{"formula": "amorphous Al₂O₃/amorphous InGaZn₄O₇ heterostructure", "case": "Al atom (bonded to 3 O at 1.72 to 1.82 Å and 1 N at 1.90 Å; bonded to the added N; 0.6 Å into the amorphous InGaZn4O7 from the interface) at an O vacancy with added N (charge -1; 0.9 Å into the amorphous InGaZn4O7 from the interface) in a stack", "xc": "HSE06", "remark": "one small model of the interface", "intrinsic-atomic-orbital (IAO) charge of Al (ground state) [e]": 1.20}
{"formula": "o-Hf₀.₅Zr₀.₅O₂(100)/a-SiO₂ heterostructure", "case": "added Al atom (bonded to 4 O at 1.76 to 1.89 Å; 1.6 Å into the orthorhombic Hf0.5Zr0.5O2 from the interface) at an O vacancy with 2 Al in place of Hf and Zr beside it (charge +2; 1.2 Å into the orthorhombic Hf0.5Zr0.5O2 from the interface) in a stack", "xc": "HSE06", "remark": "one small model of the interface; the alloy is an ordered stand-in", "intrinsic-atomic-orbital (IAO) charge of Al (ground state) [e]": 1.27}